## a-InGaZnO4, O atom (bonded to 2 In and 2 Ga; 3.79 Å from the defect) at interstitial H (charge -1; as a hydroxyl; nearest metals Ga at 2.4 Å, Zn at 2.7 Å, In at 2.7 Å, Ga at 2.9 Å and Ga at 3.0 Å)
HSE06 on r2SCAN geometries results
remark: such values missed their lab check; a learned potential made the glass; metals trap two of the electrons, and in HSE06 such forms are almost never as stable as charge +1; includes a lasting rearrangement of the glass
C_Q(¹⁷O): 2.97 MHz

## F-doped silicon oxide (SiOF) with 7 at.% F (amorphous Si36F8O68 model), reaction Si-F + H2O → Si-OH + HF of one molecule with one Si-F bond, at one 1.58 Å Si–F bond selected for a low transition-state energy, attacked Si coordinated by 1 F and 3 O, leaving F by 1 Si
r2SCAN+rVV10 results
remark: the glass is a bond-switching model
zero-point shift in the energy of the molecular precursor state at the bond (free gas and empty glass as reference): 0.13 eV
zero-point energy correction to the transition-state energy relative to the free gas and the empty glass: 0.03 eV
zero-point contribution to the reaction energy (referenced to the isolated molecule and the empty glass, by-product in the gas phase): 0.00 eV